When a (100)-oriented SrSi7N10 surface (space group Pc, #7) (a half layer of Sr termination above N, from the bulk band edges) is calculated with HSE06, the ionization potential is 6.21 eV.
We ran r2SCAN on a (100)-oriented Zn2Ge2AsP3 surface (space group C2, #5) (a half layer of P termination above ZnGe, from the bulk band edges) and found that its ionization potential is 5.46 eV.
We ran HSE06 on a (001)-oriented PdGeSeS2 surface (space group C2/m, #12) (S termination above Ge, from the bulk band edges) and found that its ionization potential is 6.56 eV.
We ran r2SCAN on a (10-1)-oriented Ca3Al2As4 surface (space group C2/c, #15) (Al termination above CaAs, from the bulk band edges) and found that its ionization potential is 4.01 eV.
We ran HSE06 on the (001) surface of CsGaCl4 (space group Pnma) (ending in Cl over Cl and CsCl2, from the bulk band edges) and found that its ionization potential is 8.80 eV.
When a (100)-oriented In2Mo3O12 surface (space group Pbcn, #60) (O termination above O and MoO, from the bulk band edges) is calculated with r2SCAN, the ionization potential is 8.75 eV.
When a (001)-oriented C4H7N8NaO3 surface (space group P-1, #2) (O termination above NaH, from the bulk band edges) is calculated with HSE06, the ionization potential is 7.27 eV.
We ran HSE06 on a (011)-oriented Ba2Cd(HPO4)2(H2PO4)2 surface (space group P21/c, #14) (BaHO2 termination above HO, from the bulk band edges) and found that its ionization potential is 7.74 eV.
When a (210)-oriented HgCd3Te4 surface (space group P-43m, #215) (a half layer of Cd termination above a half layer of Te, Cd (out of HgCd) and 2 Te, from the bulk band edges) is calculated with HSE06, the ionization potential is 5.37 eV.
We ran r2SCAN+U on a (110)-oriented Sc3MoO7 surface (space group C2221, #20) (O termination above 2 O, from the bulk band edges) and found that its ionization potential is 6.16 eV.
We ran r2SCAN on a (21-30)-oriented VS surface (space group P63/mmc, #194) (S termination above 2 V, S and S, from the bulk band edges) and found that its ionization potential is 4.72 eV.
We ran r2SCAN+U on a (100)-oriented olivine Mn2GeO4 surface (Mn termination above 2 O, from the bulk band edges) and found that its ionization potential is 4.70 eV.
We ran HSE06 on a (100)-oriented SrCu(OH)4·H2O surface (space group P2/c, #13) (H termination above H and O, from the bulk band edges) and found that its ionization potential is 6.03 eV.
We ran HSE06 on a (001)-oriented scheelite-type LiBiF4 surface (2 F termination above LiBi, from the bulk band edges) and found that its ionization potential is 9.01 eV.
We ran HSE06 on a (100)-oriented Sr4AlNbO8 surface (space group P21/c, #14) (Sr termination above O, from the bulk band edges) and found that its ionization potential is 4.15 eV.
We ran r2SCAN on a (010)-oriented Cu6Zn3Sn3Se4S8 surface (space group Cm, #8) (Cu4S4 (out of Cu6S6) termination above Zn3Sn3Se4S2, from the bulk band edges) and found that its ionization potential is 5.41 eV.